First-principles data

Task: estimate the LDA result for L12 TiCo<sub>3</sub> (Pm-3m, #221) (remark: doubtful; without LO-TO splitting).
Answer: top optical phonon 301 cm-1

Q: What does HSE06 give for orthorhombic CaGe (Cmcm, #63) (-3% isotropic strain within the (001) plane) (remark: without LO-TO splitting)?
A: The top optical phonon is 245 cm-1.